Calculated properties

formula, space group, theory, result
La₂O₂Te, "I4/mmm, #139", "the study of doping limits (r2SCAN, against HSE06's band edges)", E_pin(p-type) − E_VBM -0.29 eV; n-type doping limit below the CBM -0.74 eV
chalcopyrite CuBSe₂, -, "the study of doping limits (r2SCAN+rVV10, against HSE06's band edges)", E_pin(p-type) − E_VBM -1.02 eV; n-type doping limit below the CBM 1.83 eV
beta-TaON, P21/c, "the study of doping limits (r2SCAN, against HSE06's band edges)", E_pin(p-type) − E_VBM 2.07 eV; n-type doping limit below the CBM -0.29 eV
monoclinic LaS₂, -, "the study of doping limits (r2SCAN+rVV10, against HSE06's band edges)", E_pin(p-type) − E_VBM -0.30 eV; n-type doping limit below the CBM -0.26 eV
Sr₃TeS₂, "Immm, #71", "the study of doping limits (r2SCAN+rVV10, against HSE06's band edges)", "E_pin(p-type) − E_VBM -0.47 eV; n-type doping limit below the CBM -1.27 eV; max(n-type doping limit below CBM, p-type doping limit above VBM) -0.47 eV"
Cs2GaAlSe3S, C2/c, "the study of doping limits (r2SCAN, against HSE06's band edges)", E_pin(p-type) − E_VBM -0.33 eV; n-type doping limit below the CBM 0.36 eV
Na₂Se₂, "P6₃/mmc, #194", "the study of doping limits (r2SCAN+rVV10, against HSE06's band edges)", E_pin(p-type) − E_VBM -0.52 eV
chalcopyrite MgSnAs2, I-42d, "the study of doping limits (r2SCAN+rVV10, against HSE06's band edges)", E_pin(p-type) − E_VBM 0.36 eV; n-type doping limit below the CBM -0.20 eV
Al₃₅P₃₆H₃, "P3m1, #156", "the study of doping limits (r2SCAN, against HSE06's band edges)", E_pin(p-type) − E_VBM 1.40 eV; n-type doping limit below the CBM 0.76 eV; doping limit (lesser of n-type and p-type) 0.76 eV
Sn₄ZrGa₂O₁₃, "P2/m, #10", "the study of doping limits (r2SCAN, against HSE06's band edges)", E_pin(p-type) − E_VBM 2.51 eV
CsSnP, P63mc, "the study of doping limits (r2SCAN, against HSE06's band edges)", E_pin(p-type) − E_VBM -1.02 eV; n-type doping limit below the CBM 0.27 eV
Li6ZnGe3Te2S8, C2, "the study of doping limits (r2SCAN+rVV10, against HSE06's band edges)", E_pin(p-type) − E_VBM 1.06 eV; n-type doping limit below the CBM 1.07 eV; doping limit (lesser of n-type and p-type) 1.06 eV
AgCsTe, "Pmma, #51", "the study of doping limits (r2SCAN, against HSE06's band edges)", E_pin(p-type) − E_VBM 0.26 eV; n-type doping limit below the CBM 0.64 eV; doping limit (lesser of n-type and p-type) 0.26 eV
Al₃ScC₃, "P6₃/mmc, #194", "the study of doping limits (r2SCAN, against HSE06's band edges)", E_pin(p-type) − E_VBM -0.24 eV; n-type doping limit below the CBM -0.94 eV
1T-SnSe₂, -, "the study of doping limits (r2SCAN+rVV10, against HSE06's band edges)", E_pin(p-type) − E_VBM 0.20 eV; n-type doping limit below the CBM -0.86 eV
Sb₃O₄F₇, "P2₁/m, #11", "the study of doping limits (r2SCAN+rVV10, against HSE06's band edges)", E_pin(p-type) − E_VBM 2.02 eV
Bi₇Na₈SbO₂₄, "R3, #146", "the study of doping limits (r2SCAN, against HSE06's band edges)", E_pin(p-type) − E_VBM 2.07 eV; n-type doping limit below the CBM -1.43 eV
TlSe-type InTlTe₂, -, "the study of doping limits (r2SCAN, against HSE06's band edges)", E_pin(p-type) − E_VBM -0.31 eV; n-type doping limit below the CBM -0.08 eV
CuAl5Te8, C2, "the study of doping limits (r2SCAN+rVV10, against HSE06's band edges)", E_pin(p-type) − E_VBM 0.15 eV; n-type doping limit below the CBM 0.54 eV; doping limit (lesser of n-type and p-type) 0.15 eV
CdLi₆Ge₃Te₂S₈, "C2, #5", "the study of doping limits (r2SCAN, against HSE06's band edges)", E_pin(p-type) − E_VBM 1.20 eV; n-type doping limit below the CBM 1.28 eV; doping limit (lesser of n-type and p-type) 1.20 eV
AlLiSi₂As₄, "Pc, #7", "the study of doping limits (r2SCAN, against HSE06's band edges)", E_pin(p-type) − E_VBM 0.42 eV; n-type doping limit below the CBM 0.59 eV; doping limit (lesser of n-type and p-type) 0.42 eV
ordered CuGa₀.₅Al₀.₅S₂, "I-4, #82", "the study of doping limits (r2SCAN, against HSE06's band edges)", E_pin(p-type) − E_VBM -0.27 eV; n-type doping limit below the CBM 1.04 eV
InCdLiI₄, "Pnma, #62", "the study of doping limits (r2SCAN, against HSE06's band edges)", E_pin(p-type) − E_VBM 1.01 eV; n-type doping limit below the CBM 1.07 eV; doping limit (lesser of n-type and p-type) 1.01 eV
PdO₂, "P-3m1, #164", "the study of doping limits (r2SCAN+rVV10, against HSE06's band edges)", E_pin(p-type) − E_VBM 0.24 eV; n-type doping limit below the CBM -0.70 eV